Calculated properties

At the SevenNet-l3i5 (machine-learned potential) level, AgCl₃K [C2/c] (remark: doubtful: it relaxed to a cell whose proportions differ from the given one's by over 8%) shows an average volume per atom of 32 Å³ per atom.
According to DFT (r2SCAN), Ag2AlGaSTe3 [P1] has an average volume per atom of 28 Å³ per atom.